Calculated properties

Within LDA, AuPF6 (space group Fm-3m) is found to have a calculated band gap of 1.1 eV.
Within r2SCAN, CsCl-type CsBr (space group #221) ((110)-plane biaxial strain: -2.4%) (remark: doubtful) is found to have a hole mass (harmonic mean over directions) of 1.185 m_e.
Within PBEsol, TiNi4 (space group R-3m) (remark: without LO-TO splitting) is found to have a top optical phonon of 298 cm⁻¹.
Within HSE06+D3, C10H6S2 (space group #2) (at 1.5 GPa) is found to have a longest distance from S to its first shell of neighbours of 1.725 Å and a change in volume of -10.12 %.